DFT results

clean tungsten (110) surface, HfCl4 adsorbed on a full inhibitor layer of phenol (bound by phenol → C6H5O* + ½ H2; 2.7 per nm²), A = 1.48 nm², P = 10 Pa by transition-state theory on r2SCAN+rVV10 (remark: not checked against measurements; with estimated vibrations) => log₁₀ of the equilibrium fractional surface coverage of the undissociated molecule at 250 °C, reactions excluded -6.8
clean copper (111) surface, H2O adsorbed on a full inhibitor layer of 1,3-dimethylimidazol-2-ylidene (bound by IMe → C5H7N2* + ½ H2; 3.4 per nm²), A = 1.48 nm², P = 10 Pa by transition-state theory on r2SCAN+rVV10 (remark: this method missed its lab check on layers' densities and losses) => log₁₀ of the equilibrium fractional surface coverage of the undissociated molecule at 250 °C, reactions excluded -6.5
clean TiN(100) surface, RuO4 adsorbed on a full inhibitor layer of acetic acid (bound by AcOH → C2H3O2* + ½ H2; 5.6 per nm²), less one molecule per cell,, A = 1.78 nm², P = 10 Pa by transition-state theory on r2SCAN+rVV10 (remark: not checked against measurements; its electronic state is in doubt; with estimated vibrations) => log₁₀ of the equilibrium fractional surface coverage of the undissociated molecule at 250 °C, reactions excluded 0.0
amorphous HfO2 with 6.7×10¹⁴ OH/cm², tris(cyclopentadienyl)lanthanum adsorbed on a full inhibitor layer of aniline (bound by aniline + OH* → C6H6N* + H2O; 4.2 per nm²), A = 1.19 nm², P = 10 Pa by transition-state theory on HSE06-D3(BJ)//r2SCAN+rVV10 (remark: not checked against measurements; one patch of a glass that a learned potential made; with estimated vibrations) => log₁₀ of the equilibrium fractional surface coverage of the undissociated molecule at 250 °C, reactions excluded -5.6